{"compound": "monoclinic NbTiSi4", "space_group": "C2/m", "system": "(001)-plane biaxial strain: -0.75%", "method": "WC", "density of states within about 0.4 eV of the Fermi level [states/eV per atom]": 0.398}
{"compound": "orthorhombic AgPtCu2Al8", "space_group": "C222", "method": "DFT-PBEsol", "remark": "doubtful", "density of states within about 0.4 eV of the Fermi level [states/eV per atom]": 0.342}
{"compound": "hexagonal WC2", "space_group": "P6_3/mmc", "method": "DFT-PBEsol", "density of states within about 0.4 eV of the Fermi level [states/eV per atom]": 0.186}
{"compound": "monoclinic HfTi5C3N3", "space_group": "Pm", "system": "under +3% shear between [001] and [010]", "method": "DFT-r2SCAN", "density of states within about 0.4 eV of the Fermi level [states/eV per atom]": 0.306}
{"compound": "TaSnPt2Se8", "space_group": "P2/m", "method": "vdW-DF-C09", "density of states within about 0.4 eV of the Fermi level [states/eV per atom]": 0.450}
{"compound": "monoclinic W3MoSi8", "space_group": "C2/m", "system": "at a pressure of 2 GPa", "method": "optB88-vdW", "density of states within about 0.4 eV of the Fermi level [states/eV per atom]": 0.130}
{"compound": "hexagonal TiCo6Ge3Si3", "space_group": "P-6m2", "method": "DFT-PBEsol", "density of states within about 0.4 eV of the Fermi level [states/eV per atom]": 0.725}
{"compound": "orthorhombic TaW3Se8", "space_group": "Pmm2", "system": "(010) in-plane biaxial strain of +3%, no out-of-plane cell relaxation", "method": "GFN1-xTB (tight binding)", "density of states within about 0.4 eV of the Fermi level [states/eV per atom]": 0.281, "energy relative to the unstrained cell [meV/atom]": 19.82, "mean in-plane stress, positive in tension [GPa]": 5.394}
{"compound": "trigonal GeInGa3Te7", "space_group": "P3m1", "method": "rev-vdW-DF2", "density of states within about 0.4 eV of the Fermi level [states/eV per atom]": 0.415}
{"compound": "tetragonal Fe", "space_group": "I4/mmm", "experiment": "Fe (γ, Fm-3m): ordered moment = 0.7 μB (for Fe, neutron diffraction)", "method": "DFT-r2SCAN", "density of states within about 0.4 eV of the Fermi level [states/eV per atom]": 1.060, "largest spin moment on one atom [μB]": 2.388}
{"compound": "monoclinic VW4Ge3Si7", "space_group": "Cm", "method": "DFT-PBE", "density of states within about 0.4 eV of the Fermi level [states/eV per atom]": 0.245}
{"compound": "hexagonal Cu2PI", "space_group": "P-6m2", "method": "rev-vdW-DF2", "density of states within about 0.4 eV of the Fermi level [states/eV per atom]": 0.389}
{"compound": "rhombohedral Sb10Te3", "space_group": "R-3m", "method": "vdW-DF-C09", "density of states within about 0.4 eV of the Fermi level [states/eV per atom]": 0.192}
{"compound": "orthorhombic HfTi3Si8", "space_group": "C222", "method": "WC", "density of states within about 0.4 eV of the Fermi level [states/eV per atom]": 0.334}
{"compound": "tetragonal LiLaBi2O7", "space_group": "I-4m2", "system": "using the LiLaNb2O7 cell parameters", "method": "LAK", "remark": "doubtful", "density of states within about 0.4 eV of the Fermi level [states/eV per atom]": 0.047}
{"compound": "tetragonal TaNb", "space_group": "P4/nmm", "system": "ordered, space group P4/nmm, 25% unlike pairs", "method": "DFT-PBE", "density of states within about 0.4 eV of the Fermi level [states/eV per atom]": 1.363}